Calculated properties

* pristine TiN(100) against an amorphous SiO2 surface carrying 4.1 OH groups per nm², initial uptake of MoO2Br2 after the inhibitor (dimethylamino)trimethylsilane (100 Pa; a full layer wherever it stays), precursor partial pressure 10 Pa: transition-state theory on r2SCAN+rVV10 (no better than guessing on published processes) (remark: this method missed its lab check on sticking probabilities; first steps on ideal surfaces, not a film's selectivity; one patch of a glass that a learned potential made; the slab has a lower form; this approach missed its lab check on selectivity) log10 of the uptake rate ratio, TiN(100) versus SiO2, 250 °C 13.3